DFT results

| Formula | Space group | System | Theory | Remark | Result |
|---|---|---|---|---|---|
| ordered ZnSe0.25S0.75 | No. 215 | substitutional Li impurity at the Zn site (Li_Zn), ordered compound, μ_i set to the pure elements | r2SCAN with HSE06 band edges | not checked against measurements | formation energy with Fermi level in mid gap -0.44 eV; most stable charge with Fermi level in mid gap -1 e |
| rhombohedral BaTiO3 | - | substitutional Ni impurity at the Ba site (Ni_Ba), using elemental reference phases for the atomic chemical potentials | HSE06 | a hybrid suits this metal reservoir poorly; not checked against measurements | formation energy with Fermi level in mid gap 5.37 eV; most stable charge with Fermi level in mid gap 0.00 e; formation energy with Fermi level at valence band top (charge +2) 3.54 eV; formation energy with Fermi level at valence band top (charge +1) 3.96 eV; formation energy with Fermi level at valence band top (charge 0) 5.37 eV; formation energy with Fermi level at valence band top (charge -1) 8.61 eV |